First-principles data

The reaction O-H* + Hf(NMe2)4 → O-Hf(NMe2)3* + HNMe2 (Hf(NMe2)4 = tetrakis(dimethylamido)hafnium) at a full inhibitor layer of (3-aminopropyl)triethoxysilane (bound by APTES + H* → SiC7H18NO2* + C2H6O; 1.4 per nm²) on a-SiO₂ with an OH site density of 4.1 sites/nm² (10 Pa gas pressure, 1.45 nm² cell) was studied in transition-state theory on rev-vdW-DF2//r2SCAN+rVV10 (remark: not checked against measurements; from a constrained structure, not a true saddle; one patch of a glass that a learned potential made; the slab has a lower form; with estimated vibrations), where its log10 of the net rate per site in s⁻¹, ignoring competing reactions (150 °C) equals -3.0, its log10 of the net rate per site in s⁻¹, ignoring competing reactions (250 °C) equals -2.9 and its log10 of the net rate per site in s⁻¹, ignoring competing reactions (350 °C) equals -2.8.

The reaction Hhfac → C5HF6O2* + H* (by C-H scission; Hhfac = hexafluoroacetylacetone (enol)) on clean (0001) facet of Ru (10 Pa gas pressure, 1.01 nm² cell) was studied in transition-state theory on rev-vdW-DF2//r2SCAN+rVV10 (remark: this method missed its lab check on sticking probabilities; assumes that the H is carried off), where its log10 of the net rate per site in s⁻¹, ignoring competing reactions (150 °C) equals 4.2, its log10 of the net rate per site in s⁻¹, ignoring competing reactions (250 °C) equals 4.2, its log10 of the net rate per site in s⁻¹, ignoring competing reactions (350 °C) equals 4.2 and its log10 of the net rate per site in s⁻¹, ignoring competing reactions (450 °C) equals 4.1.

The reaction OH* + AcOH → OAc* + H2O (AcOH = acetic acid) on a-HfO₂ with an OH site density of 6.7 sites/nm² (10 Pa gas pressure, 1.19 nm² cell) was studied in transition-state theory on HSE06-D3(BJ)//r2SCAN+rVV10 (remark: r2SCAN+rVV10 missed its lab check on sticking probabilities; one patch of a glass that a learned potential made; with estimated vibrations), where its log10 of the net rate per site in s⁻¹, ignoring competing reactions (150 °C) equals 4.5, its log10 of the net rate per site in s⁻¹, ignoring competing reactions (250 °C) equals 4.5, its log10 of the net rate per site in s⁻¹, ignoring competing reactions (350 °C) equals 4.4 and its log10 of the net rate per site in s⁻¹, ignoring competing reactions (450 °C) equals 4.4.

Within transition-state theory on rev-vdW-DF2//r2SCAN+rVV10, the reaction [C4H7O]* + Hf(NEtMe)4 → NEtMe* + [C4H7O]Hf(NEtMe)3* (Hf(NEtMe)4 = tetrakis(ethylmethylamido)hafnium) at a full inhibitor layer of butanal (bound by butanal → C4H7O* + ½ H2; 4.0 per nm²) on clean (110) facet of W (10 Pa gas pressure, 1.48 nm² cell) (remark: not checked against measurements; from a constrained structure, not a true saddle; the final products' energy is unknown; the top may be a constrained point on the way into the layer; with estimated vibrations) is found to have a log10 of the net rate per site in s⁻¹, ignoring competing reactions (150 °C) of -48.6, a log10 of the net rate per site in s⁻¹, ignoring competing reactions (250 °C) of -40.8 and a log10 of the net rate per site in s⁻¹, ignoring competing reactions (350 °C) of -35.3.

Within transition-state theory on r2SCAN+rVV10, the reaction [C6H6N]* + AlMe2(OiPr) → Me* + [C6H6N]AlMe(OiPr) (AlMe2(OiPr) = isopropoxodimethylaluminium) at a full inhibitor layer of aniline (bound by aniline + OH* → C6H6N* + H2O; 4.5 per nm²) on a-Al₂O₃ with an OH site density of 7.2 sites/nm² (10 Pa gas pressure, 1.11 nm² cell) (remark: not checked against measurements; a higher saddle may lie on the way; an unconfirmed saddle; one patch of a glass that a learned potential made; the slab has a lower form; with estimated vibrations) is found to have a log10 of the net rate per site in s⁻¹, ignoring competing reactions (150 °C) of -32.4, a log10 of the net rate per site in s⁻¹, ignoring competing reactions (250 °C) of -27.2 and a log10 of the net rate per site in s⁻¹, ignoring competing reactions (350 °C) of -23.6.

Within transition-state theory on rev-vdW-DF2//r2SCAN+rVV10, the reaction HfCp2Cl2 → C10H9Cl2Hf* + H* (by C-H scission; HfCp2Cl2 = dichlorobis(cyclopentadienyl)hafnium) on bare Mo(110) (1.12 nm² cell, gas at 10 Pa) (remark: this method missed its lab check on sticking probabilities; from a constrained structure, not a true saddle; with estimated vibrations) is found to have a log10 of the net rate per site in s⁻¹, ignoring competing reactions (150 °C) of 4.1, a log10 of the net rate per site in s⁻¹, ignoring competing reactions (250 °C) of 4.1, a log10 of the net rate per site in s⁻¹, ignoring competing reactions (350 °C) of 4.0 and a log10 of the net rate per site in s⁻¹, ignoring competing reactions (450 °C) of 4.0.

The reaction O-H* + HfCp(OMe)3 → O-Hf(C5H5)(OMe)2* + MeOH (HfCp(OMe)3 = (cyclopentadienyl)trimethoxohafnium) on β-Si₃N₄(0001) surface with OH and NH densities of 6.0 and 6.0 nm⁻², respectively (10 Pa gas pressure, 1.50 nm² cell) was studied in transition-state theory on optB88-vdW//r2SCAN+rVV10 (remark: r2SCAN+rVV10 missed its lab check on sticking probabilities; the slab has a lower form), where its log10 of the net rate per site in s⁻¹, ignoring competing reactions (150 °C) equals 4.1, its log10 of the net rate per site in s⁻¹, ignoring competing reactions (250 °C) equals 4.1, its log10 of the net rate per site in s⁻¹, ignoring competing reactions (350 °C) equals 3.5 and its log10 of the net rate per site in s⁻¹, ignoring competing reactions (450 °C) equals 2.5.

The reaction SnCl4 → SnCl3* + Cl* on Si(100)-p(2×2) (bare surface, buckled dimers) (10 Pa gas pressure, 1.18 nm² cell) was studied in transition-state theory on r2SCAN+rVV10 (remark: this method missed its lab check on sticking probabilities; a lower, reacted state exists; an upper limit; no saddle was found), where its log10 of the net rate per site in s⁻¹, ignoring competing reactions (150 °C) equals 4.2, its log10 of the net rate per site in s⁻¹, ignoring competing reactions (250 °C) equals 4.2, its log10 of the net rate per site in s⁻¹, ignoring competing reactions (350 °C) equals 4.1 and its log10 of the net rate per site in s⁻¹, ignoring competing reactions (450 °C) equals 4.1.

Within transition-state theory on rev-vdW-DF2//r2SCAN+rVV10, the reaction O-H* + Hf(NMe2)4 → O-Hf(NMe2)3* + HNMe2 (Hf(NMe2)4 = tetrakis(dimethylamido)hafnium) at a full inhibitor layer of acetylacetone (enol) (bound by Hacac + OH* → C5H7O2* + H2O; 3.1 per nm²) on a-Ta₂O₅ with an OH site density of 4.7 sites/nm² (10 Pa gas pressure, 1.27 nm² cell) (remark: not checked against measurements; from a constrained structure, not a true saddle; one patch of a glass that a learned potential made; the separated products may be too high; the slab has a lower form; with estimated vibrations) is found to have a log10 of the net rate per site in s⁻¹, ignoring competing reactions (150 °C) of -7.4, a log10 of the net rate per site in s⁻¹, ignoring competing reactions (250 °C) of -7.3 and a log10 of the net rate per site in s⁻¹, ignoring competing reactions (350 °C) of -7.2.

The reaction BuSH → SBu* + H* (by S-H scission; BuSH = butanethiol) on hydroxylated (0001) surface of hexagonal La₂O₃ with 10.0 OH groups per nm² (10 Pa gas pressure, 1.20 nm² cell) was studied in transition-state theory on rev-vdW-DF2//r2SCAN+rVV10 (remark: this method missed its lab check on sticking probabilities; includes a rearrangement of the surface; no saddle was found; the product can fall back, so it assumes a further step that takes 1 s; the slab has a lower form; the surface has many forms, and lower ones may exist; with estimated vibrations), where its log10 of the net rate per site in s⁻¹, ignoring competing reactions (150 °C) equals -1.2, its log10 of the net rate per site in s⁻¹, ignoring competing reactions (250 °C) equals -3.5, its log10 of the net rate per site in s⁻¹, ignoring competing reactions (350 °C) equals -5.1 and its log10 of the net rate per site in s⁻¹, ignoring competing reactions (450 °C) equals -6.2.

Within transition-state theory on optB88-vdW//r2SCAN+rVV10, the reaction Ru(EtCp)2 → C14H17Ru* + H* (by C-H scission, on the surface's metal atoms; Ru(EtCp)2 = bis(ethylcyclopentadienyl)ruthenium) at a full inhibitor layer of butylamine (bound by BuNH2 → C4H10N* + ½ H2; 5.6 per nm²) on bare TiN(100) surface (10 Pa gas pressure, 1.78 nm² cell) (remark: not checked against measurements; a higher saddle may lie on the way; assumes that the H is carried off; from a constrained structure, not a true saddle; its electronic state is in doubt; other bonds change too; with estimated vibrations) is found to have a log10 of the net rate per site in s⁻¹, ignoring competing reactions (150 °C) of -27.5, a log10 of the net rate per site in s⁻¹, ignoring competing reactions (250 °C) of -22.4 and a log10 of the net rate per site in s⁻¹, ignoring competing reactions (350 °C) of -18.9.

The reaction Ru(EtCp)2 → C14H17Ru* + H* (by C-H scission; Ru(EtCp)2 = bis(ethylcyclopentadienyl)ruthenium) at a full inhibitor layer of butylamine (bound by BuNH2 → C4H10N* + ½ H2; 6.1 per nm²) on bare Cu(111) (1.48 nm² cell, gas at 10 Pa) was studied in transition-state theory on optB88-vdW//r2SCAN+rVV10 (remark: not checked against measurements; a surface atom is drawn up, over an unknown barrier; an inhibitor lifts off the surface, over an unknown barrier; from a constrained structure, not a true saddle; includes a rearrangement of the surface; the final products' energy is unknown; with estimated vibrations), where its log10 of the net rate per site in s⁻¹, ignoring competing reactions (150 °C) equals -27.0, its log10 of the net rate per site in s⁻¹, ignoring competing reactions (250 °C) equals -21.9 and its log10 of the net rate per site in s⁻¹, ignoring competing reactions (350 °C) equals -18.5.